| Crystal | Symmetry | Theory | Result |
|---|---|---|---|
| monoclinic Sr4Ga2O7 | P21/c | r²SCAN | effective mass mn* for electrons 33° away from [101] 0.39 mₑ; electron effective mass perpendicular to that direction 0.43 mₑ |
| triclinic Sr17Ta10S42 | P1 | r²SCAN+rVV10 | effective mass mn* for electrons 5° away from [111] 5.6 mₑ; effective mass mn* for electrons 10° away from [01−1] 23 mₑ |
| YCo3O6 | C2/m | r²SCAN+U | electron effective mass me* at 10° from a 1.1 mₑ; electron effective mass me* along the b direction 1.3 mₑ; me* (10° from c*) 1.8 mₑ |
| trigonal KPbInCl6 | P-31c | r²SCAN+rVV10 | conduction-band effective mass parallel to the ab plane 3.2 mₑ; c-axis electron effective mass 2.9 mₑ |
| tetragonal K3SeF7 | P4/mbm | r²SCAN | conduction-band effective mass parallel to the ab plane 14 mₑ; c-axis electron effective mass 1.2 mₑ |
| monoclinic Na3SbO4 | P2/c | r²SCAN | me* (2° from c*) 0.37 mₑ; electron effective mass me* along the b direction 0.42 mₑ; electron effective mass me* at 2° from a 0.47 mₑ |
| Ag4PdF7 | P1 | r²SCAN | effective mass mn* for electrons 11° away from [110] 2.4 mₑ; me* (12° from c*) 3.9 mₑ; effective mass mn* for electrons 24° away from [1−10] 18 mₑ |
| C14H18Cl2HgN2 | P-4b2 | r²SCAN+rVV10 | conduction-band effective mass parallel to the ab plane 1.6 mₑ; c-axis electron effective mass 2.3 mₑ |
| tetragonal Ag2ZnO4 | I41/a | r²SCAN | conduction-band effective mass parallel to the ab plane 2.2 mₑ; c-axis electron effective mass 1.7 mₑ |
| monoclinic RbK2InCl4 | P2/m | r²SCAN+rVV10 | electron effective mass me* along the b direction 0.55 mₑ; me* (2° from c*) 0.75 mₑ; electron effective mass me* at 2° from a 1.1 mₑ |
| monoclinic Al2RhBr8 | C2/m | r²SCAN+rVV10 | electron effective mass me* along the b direction 3.8 mₑ; CB effective mass me* at 4° from the a* direction 14 mₑ |
| Y4Mn5ZrO15 | P1 | r²SCAN+U | electron effective mass along the a axis 1.3 mₑ |
| orthorhombic CsRbPdI4 | Pmmm | r²SCAN+rVV10 | electron effective mass me* along the b direction 0.45 mₑ; c-axis electron effective mass 0.56 mₑ; electron effective mass along the a axis 7.4 mₑ |
| tetragonal FeSnSbO6 | P42nm | r²SCAN+U | conduction-band effective mass parallel to the ab plane 23 mₑ; c-axis electron effective mass 2.1 mₑ |
| monoclinic ThS3 | P21/m | r²SCAN+rVV10 | electron effective mass me* at 3° from a 0.33 mₑ; electron effective mass me* along the b direction 5.2 mₑ; me* (3° from c*) 6.7 mₑ |
| rhombohedral BaNiF6 | R-3m | r²SCAN+U | conduction-band effective mass parallel to the ab plane 2.6 mₑ; c-axis electron effective mass 14 mₑ |
| tetragonal Ba3TiNb4O15 | P4bm | r²SCAN | conduction-band effective mass parallel to the ab plane 3.4 mₑ; c-axis electron effective mass 0.60 mₑ |
| monoclinic Ra2BiTaO6 | C2/m | r²SCAN | CB effective mass me* at 14° from the a* direction 0.67 mₑ; electron effective mass at 14° from the c axis 0.82 mₑ; electron effective mass me* along the b direction 0.85 mₑ |
| Sb2TeBr | R-3m | r²SCAN+rVV10 | conduction-band effective mass parallel to the ab plane 0.16 mₑ; c-axis electron effective mass 0.15 mₑ |
| orthorhombic Ca3BiP | Pmmn | r²SCAN+rVV10 | electron effective mass along the a axis 0.32 mₑ; c-axis electron effective mass 0.50 mₑ; electron effective mass me* along the b direction 0.95 mₑ |
| CsLi7(P2O7)2 | P-1 | r²SCAN | electron effective mass me* at 18° from a 0.53 mₑ; effective electron mass along a direction 21° from [010] 0.65 mₑ; effective mass mn* for electrons 18° away from [1−11] 0.68 mₑ |
| monoclinic Tl3SeBr | C2/m | r²SCAN+rVV10 | electron effective mass me* along the b direction 0.37 mₑ; electron effective mass at 3° from the c axis 0.40 mₑ; CB effective mass me* at 3° from the a* direction 0.68 mₑ |
| rhombohedral GaPuF6 | R-3m | r²SCAN | conduction-band effective mass parallel to the ab plane 7.6 mₑ; c-axis electron effective mass 11 mₑ |
| monoclinic Li3NdTm2Se6 | C2/m | r²SCAN | electron effective mass along the a axis 0.42 mₑ; electron effective mass me* along the b direction 0.42 mₑ; out-of-plane (⊥ ab) electron effective mass m* 0.55 mₑ |